Simulation summary

[PET-MAD-S 1.6 (machine-learned potential)] KAlF₄ in P4/mbm, tetragonal: ΔH_f = -3.7 eV atom⁻¹
[optB86b-vdW] m-HfO₂, P_O (3-fold site), on 1 of 16 sublattice sites: total magnetic moment per cell = 1 Bohr magnetons, largest atomic spin magnetic moment = 0.308 Bohr magnetons
[revTPSS] RhCu2Ag in P2/m (remark: doubtful: it includes the strain energy of another functional's geometry): ΔH_f = 0.2 eV atom⁻¹
[HSE03] BN in Fmm2, sheet, 1 layer: IP = 6.5 eV
[GGA-PBEsol] fcc Ru: density of states within about 0.4 eV of the Fermi energy = 1.075 states/eV per atom
[GGA-PBE] cubic Ca₃NAs: bulk modulus K = 61 GPa
[r²SCAN] LuInScAlO6 in R3, neutral Al-on-Sc antisite, 40-atom cell: mean radial shift ⟨Δr⟩ of the defect's first neighbours (negative if inward) = -0.134 Å, maximum host-atom displacement Δr_max = 0.173 Å
[GGA-PBEsol] Mg₆SnAs in Amm2, orthorhombic, Va_Mg⁰ (next to 10 Mg and 2 Sn), 32-atom cell, chemical potentials of the pure elements: ΔE_f = 0.3 eV